DFT results

According to DD-r2SCAN + one-dimensional multiphonon theory with HSE06 coupling, the Si_N defect in β-Si₃N₄ (N site surrounded by 3 Si atoms averaging 1.73 Å away, m_tot(q = +1) = 0 μB, m_tot(q = 0) = 1 μB) (remark: one charge is never the lowest (negative U); depends on where the coupling is taken; such values missed their lab check badly, and real capture can be far faster) has a direct multiphonon electron capture cross-section at 300 K, charge state +1 of 2e-17 cm².